Computed values

a (100)-oriented CoFeNi surface (No. 44) (6.2 Å film) was studied in GGA-PBE, where its specific surface energy equals 2.28 J m⁻².
a (11-20)-oriented Cd4S3Te surface (No. 166) (5.8 Å film) was studied in GGA-PBEsol, where its specific surface energy equals 0.69 J m⁻².
Within GGA-PBE, a (11-20)-oriented AsIn3P2 surface (No. 156) (6.4 Å film) is found to have a specific surface energy of 0.57 J m⁻².
Within GGA-PBEsol, a (110)-oriented beta-GaN surface (8.0 Å film) is found to have a specific surface energy of 1.95 J m⁻².
Within GGA-PBE, a (001)-oriented La2O6S surface (No. 15) (4.0 Å film) (remark: doubtful: it includes the strain energy of another functional's geometry) is found to have a specific surface energy of 0.80 J m⁻².
a (11-20)-oriented Al5As3PSb surface (No. 160) (6.1 Å film) was studied in PBE+D3(BJ) (remark: doubtful: it includes the strain energy of another functional's geometry), where its specific surface energy equals 0.93 J m⁻².
Within PET-OMat-S (machine-learned potential), a (100)-oriented CGe3 surface (No. 115) (5.4 Å film) is found to have a specific surface energy of 0.80 J m⁻².
Within MACE-MPA-0+D3(BJ) (machine-learned potential), a (100)-oriented As3In5Sb2 surface (No. 119) (8.9 Å film) is found to have a specific surface energy of 0.60 J m⁻².
Within SevenNet-0 (machine-learned potential), a (11-20)-oriented CSeTa2 surface (No. 187) (4.8 Å film) is found to have a specific surface energy of 1.25 J m⁻².
a (11-20)-oriented CdO2Zn surface (No. 156) (5.1 Å film) was studied in DFT-LDA (remark: doubtful: it includes the strain energy of another functional's geometry), where its specific surface energy equals 0.98 J m⁻².
The (100) surface of β-GaAlO3 (C2/m) (5.9 Å film) was studied in PBE+D3(BJ) (remark: doubtful: it includes the strain energy of another functional's geometry), where its specific surface energy equals 0.89 J m⁻².
a (100)-oriented NbO4Ti surface (No. 119) (5.9 Å film) was studied in GGA-PBE, where its specific surface energy equals 0.64 J m⁻².
a (100)-oriented alpha-PbO2-type GeO2 surface (4.3 Å film) was studied in MACE-MPA-0 (machine-learned potential), where its specific surface energy equals 1.18 J m⁻².
Within MEAM (force field), a (10-10)-oriented CoPd surface (No. 164) (9.1 Å film) is found to have a specific surface energy of 1.77 J m⁻².
a (010)-oriented Mo2W3 surface (No. 69) (9.0 Å film) was studied in EAM (force field), where its specific surface energy equals 2.41 J m⁻².
The (010) surface of ZrTiNb2N4 (C2/m) (4.7 Å film) was studied in GGA-PBE, where its specific surface energy equals 2.49 J m⁻².